orthorhombic NiPt₃ (No. 59) by r²SCAN => mean Bader charge (Ni) 0.53 e, mean Bader charge (Pt) -0.18 e